Computed values

Within PBE, orthorhombic Ag5CuSn2 (Pmm2, No. 25) is found to have an average volume per atom of 18.9 Å^3/atom.
rhombohedral BiAlO3 (R3m, No. 160) (+1.2% equibiaxial strain in (0001)) was studied in r2SCAN, where its average volume per atom equals 11.4 Å^3/atom.
Within SevenNet-0 (machine-learned potential), hexagonal IrCu (P-6m2, No. 187) is found to have an average volume per atom of 13.6 Å^3/atom.
Within r2SCAN, B1 tin carbide is found to have an average volume per atom of 13.4 Å^3/atom.
tetragonal ordered K0.5Cs0.5Cl0.5I0.5 (P4/mmm, No. 123) (at a pressure of 2 GPa) was studied in PBEsol+D3, where its average volume per atom equals 39.6 Å^3/atom.
Within PBE+D3(BJ), monoclinic TaW3Se5Te3 (Pm, No. 6) (uniaxial [100] strain of -0.75%) is found to have an average volume per atom of 21.8 Å^3/atom.
hexagonal cesium magnesium bromide (P63/mmc, No. 194) was studied in PET-OMAD-S (machine-learned potential), where its average volume per atom equals 31.9 Å^3/atom.
Within r2SCAN+rVV10, cubic Cs3CoF6 (Fm-3m, No. 225) (remark: not the ground state) is found to have an average volume per atom of 20.4 Å^3/atom.
Within MS2, trigonal Hg3SeTe2 (P3m1, No. 156) is found to have an average volume per atom of 32.7 Å^3/atom.
CuAu-ordered In0.5Ga0.5P (P-4m2, No. 115) was studied in GFN1-xTB (tight binding), where its average volume per atom equals 24.1 Å^3/atom.
monoclinic PdNi7Si8 (Cm, No. 8) (-2% equibiaxial strain in (001)) was studied in MACE-MPA-0 (machine-learned potential), where its average volume per atom equals 12.2 Å^3/atom.
Within PBE+D3(BJ), hexagonal ordered Ga0.5Al0.5BN2 (P-6m2, No. 187) is found to have an average volume per atom of 11.4 Å^3/atom.